Relaxed structures from a DFT study of the reaction PH3(g) → PH2* + H* (dissociative adsorption; PH2 goes to the In atom and H to the Sb atom) at two bonded surface atoms (bare In and bare Sb) on clean InSb(110)

They can include metastable forms and reference structures, such as a clean host or a free molecule. Learned potentials proposed many of the starting structures, and made any amorphous part.

A slab (H15In30PSb30), relaxed in r2SCAN+rVV10 with the first 24 atoms held:
76
Lattice="13.8336 0 0 0 13.0424 0 0 0 27.5" pbc="T T F"
H 0 1.01 6
H 4.611 1.01 6
H 9.222 1.01 6
H 2.306 3.898 6.024
H 6.917 3.898 6.024
H 11.528 3.898 6.024
H 0 7.532 6
H 4.611 7.532 6
H 9.222 7.532 6
H 2.306 10.419 6.024
H 6.917 10.419 6.024
H 11.528 10.419 6.024
In 0 0 7.429
In 4.611 0 7.429
In 9.222 0 7.429
Sb 2.306 4.891 7.429
Sb 6.917 4.891 7.429
Sb 11.528 4.891 7.429
In 0 6.521 7.429
In 4.611 6.521 7.429
In 9.222 6.521 7.429
Sb 2.306 11.412 7.429
Sb 6.917 11.412 7.429
Sb 11.528 11.412 7.429
In 2.303 3.167 9.688
In 6.918 3.167 9.688
In 11.527 3.166 9.687
In 2.308 9.684 9.684
In 6.912 9.684 9.684
In 11.527 9.682 9.682
Sb 4.61 1.536 9.757
Sb 9.222 1.533 9.758
Sb 13.832 1.533 9.757
Sb 4.61 8.05 9.758
Sb 0 8.054 9.759
Sb 9.22 8.055 9.759
Sb 2.302 4.759 12.037
Sb 6.918 4.759 12.037
Sb 11.527 4.763 12.034
In 0 6.403 12.029
In 4.61 6.395 12.023
In 9.22 6.404 12.029
Sb 2.307 11.281 12.031
Sb 6.912 11.281 12.031
Sb 11.526 11.274 12.031
In 4.61 12.929 12.027
In 9.222 12.916 12.021
In 13.831 12.916 12.02
Sb 0.003 1.55 14.296
Sb 4.609 1.567 14.306
Sb 9.215 1.551 14.297
Sb 4.609 8.041 14.304
Sb 0.004 8.068 14.319
Sb 9.215 8.068 14.319
In 2.3 3.209 14.436
In 6.918 3.21 14.436
In 11.526 3.186 14.413
In 2.322 9.704 14.41
In 6.897 9.703 14.41
In 11.527 9.706 14.417
In -0.001 5.915 16.107
In 9.217 5.916 16.108
In 4.61 12.462 16.086
In 9.238 12.454 16.087
In 13.816 12.454 16.087
In 4.607 6.042 16.281
Sb 2.298 4.541 16.932
Sb 6.917 4.542 16.933
Sb 11.525 4.537 16.915
Sb 2.3 11.088 16.902
Sb 6.92 11.089 16.901
Sb 11.527 11.061 16.923
P 4.596 7.716 18.473
H 5.652 8.641 18.636
H 3.511 8.604 18.655
H 4.618 7.122 19.753

A slab (H15In30PSb30), relaxed in r2SCAN+rVV10 with the first 24 atoms held:
76
Lattice="13.8336 0 0 0 13.0424 0 0 0 27.5" pbc="T T F"
H 0 1.01 6
H 4.611 1.01 6
H 9.222 1.01 6
H 2.306 3.898 6.024
H 6.917 3.898 6.024
H 11.528 3.898 6.024
H 0 7.532 6
H 4.611 7.532 6
H 9.222 7.532 6
H 2.306 10.419 6.024
H 6.917 10.419 6.024
H 11.528 10.419 6.024
In 0 0 7.429
In 4.611 0 7.429
In 9.222 0 7.429
Sb 2.306 4.891 7.429
Sb 6.917 4.891 7.429
Sb 11.528 4.891 7.429
In 0 6.521 7.429
In 4.611 6.521 7.429
In 9.222 6.521 7.429
Sb 2.306 11.412 7.429
Sb 6.917 11.412 7.429
Sb 11.528 11.412 7.429
In 2.305 3.164 9.685
In 6.918 3.164 9.686
In 11.528 3.166 9.685
In 2.307 9.687 9.685
In 6.917 9.687 9.686
In 11.528 9.685 9.684
Sb -0.001 1.533 9.757
Sb 4.612 1.532 9.759
Sb 9.224 1.533 9.757
Sb 0.001 8.055 9.758
Sb 4.612 8.055 9.754
Sb 9.222 8.054 9.759
Sb 2.305 4.754 12.035
Sb 6.919 4.754 12.037
Sb 11.53 4.763 12.031
In 0.004 6.402 12.027
In 4.612 6.391 12.011
In 9.221 6.4 12.027
Sb 2.306 11.281 12.034
Sb 6.916 11.28 12.035
Sb 11.527 11.28 12.032
In -0.001 12.92 12.024
In 4.612 12.924 12.03
In 9.221 12.922 12.025
Sb 0 1.549 14.305
Sb 4.612 1.547 14.319
Sb 9.219 1.556 14.304
Sb 0.002 8.069 14.314
Sb 4.611 8.06 14.285
Sb 9.221 8.069 14.313
In 2.306 3.195 14.428
In 6.912 3.203 14.436
In 11.528 3.194 14.415
In 2.313 9.712 14.42
In 6.911 9.712 14.422
In 11.528 9.713 14.418
In 9.222 5.924 16.104
In 13.832 5.92 16.101
In 4.618 12.439 16.108
In 13.829 12.445 16.092
In 9.237 12.451 16.088
In 4.604 5.979 16.16
Sb 2.303 4.544 16.924
Sb 11.526 4.542 16.92
Sb 6.913 4.558 16.932
Sb 2.301 11.071 16.921
Sb 6.935 11.074 16.922
Sb 11.53 11.064 16.923
H 4.73 8.562 17.529
H 3.294 7.475 18.556
H 5.306 7.132 18.915
P 4.434 8.258 18.885

A slab (H15In30PSb30), relaxed in r2SCAN+rVV10 with the first 24 atoms held:
76
Lattice="13.8336 0 0 0 13.0424 0 0 0 27.5" pbc="T T F"
H 0 1.01 6
H 4.611 1.01 6
H 9.222 1.01 6
H 2.306 3.898 6.024
H 6.917 3.898 6.024
H 11.528 3.898 6.024
H 0 7.532 6
H 4.611 7.532 6
H 9.222 7.532 6
H 2.306 10.419 6.024
H 6.917 10.419 6.024
H 11.528 10.419 6.024
In 0 0 7.429
In 4.611 0 7.429
In 9.222 0 7.429
Sb 2.306 4.891 7.429
Sb 6.917 4.891 7.429
Sb 11.528 4.891 7.429
In 0 6.521 7.429
In 4.611 6.521 7.429
In 9.222 6.521 7.429
Sb 2.306 11.412 7.429
Sb 6.917 11.412 7.429
Sb 11.528 11.412 7.429
In 2.305 3.165 9.685
In 6.917 3.166 9.687
In 11.528 3.166 9.687
In 2.306 9.686 9.685
In 6.915 9.685 9.685
In 11.526 9.684 9.683
Sb -0.001 1.532 9.758
Sb 4.611 1.533 9.758
Sb 9.222 1.532 9.758
Sb 0 8.056 9.758
Sb 4.611 8.053 9.757
Sb 9.221 8.054 9.758
Sb 2.305 4.761 12.031
Sb 6.918 4.761 12.036
Sb 11.53 4.766 12.031
In 0.003 6.407 12.029
In 4.612 6.399 12.023
In 9.222 6.404 12.029
Sb 2.306 11.278 12.035
Sb 6.915 11.275 12.036
Sb 11.524 11.273 12.033
In 4.612 12.92 12.024
In 9.219 12.918 12.024
In 13.829 12.913 12.019
Sb 13.829 1.542 14.298
Sb 4.613 1.559 14.3
Sb 9.219 1.556 14.3
Sb 0.006 8.068 14.323
Sb 4.61 8.06 14.306
Sb 9.22 8.068 14.319
In 2.296 3.189 14.412
In 6.916 3.207 14.431
In 11.528 3.194 14.413
In 2.315 9.716 14.427
In 6.911 9.713 14.429
In 11.53 9.71 14.424
In 9.219 5.918 16.109
In 13.83 5.909 16.102
In 13.831 12.448 16.097
In 4.622 12.463 16.095
In 9.239 12.456 16.089
In 4.595 5.964 16.164
Sb 2.296 4.518 16.913
Sb 6.91 4.549 16.933
Sb 11.524 4.534 16.921
Sb 2.315 11.089 16.92
Sb 6.93 11.092 16.919
Sb 11.531 11.066 16.925
H 4.99 8.612 17.828
H 3.153 7.678 18.073
H 4.857 6.857 18.93
P 4.209 8.127 18.911
